First-principles data

PBEsol predicts that B at the C position (BC) in 2H-SiC (1 in 18) has a substitution energy E_sub of 2.18 eV.
PBEsol gives O at the F position (OF) in LiF (1 in 16) a substitution energy E_sub of 4.62 eV.
PBEsol predicts that Ge at the Si position (GeSi) (next to 6 Co, 1 Ru and 6 Si) in rhombohedral RuCo3Si4 (R3) (1 in 16) has a substitution energy E_sub of 0.87 eV.
PBE+D3(BJ) predicts that P at the Te position (PTe) (next to 3 Mo) in trigonal ordered W0.5Mo0.5STe (P3m1) (1 in 8) has a substitution energy E_sub of 0.26 eV.
PBEsol predicts that Br at the Te position (BrTe) in tetragonal ordered LiCuSe0.5Te0.5 (P4mm) (1 in 4) has a substitution energy E_sub of 0.27 eV.
PBE predicts that Se substituting for Br in a sheet of LiO4Br (1 in 4) (remark: doubtful: it includes the strain energy of another functional's geometry) has a substitution energy E_sub of -2.97 eV.
SCAN gives a B substitutional (BC) in tetragonal C (I4_1/amd) (under -1% of biaxial strain in the (001) plane, 1 in 32) (remark: doubtful: it includes the strain energy of another functional's geometry) a substitution energy E_sub of 1.27 eV.
SevenNet-l3i5 (machine-learned potential) predicts that C substituting for N (site 3 of 4) in Si2GeN4 (P21/m) (1 in 16) has a substitution energy E_sub of 2.86 eV.
PET-OMAD-S (machine-learned potential) predicts that Br at the S position (BrS) in cubic Bi2Pt3S2 (I2_13) (1 in 8) has a substitution energy E_sub of 0.84 eV.
PBE gives Zn substituting for Ga (site 3 of 3) in GaAlAs2 (P3m1) (1 in 9) (remark: doubtful: it includes the strain energy of another functional's geometry) a substitution energy E_sub of 0.77 eV.
PBE gives vanadium at the Hf position in trigonal HfTe2 (P-3m1) (1 in 9) (remark: doubtful: it includes the strain energy of another functional's geometry) a substitution energy E_sub of 1.69 eV.
PBEsol predicts that Sn at the Si position (SnSi) in tetragonal Zn2SiO4 (I-42d) (1 in 4) has a substitution energy E_sub of 4.63 eV.